Calculated properties

Calculations on HgOScSe [C2/m, #12] with DFT (r2SCAN) (remark: without LO-TO splitting) yield a highest Γ-point phonon frequency of 581 cm^-1.

With MACE-MPA-0 (machine-learned potential), we obtain for SSbZr₂ [R3m, #160] (remark: without LO-TO splitting) a highest Γ-point phonon frequency of 282 cm^-1.